DFT results

DFT (PBE) predicts that SbAs2P [Pm] (remark: doubtful: it includes the strain energy of another functional's geometry) has a formation energy referenced to the R3m phases of AsP and SbAs of 50.85 meV/atom.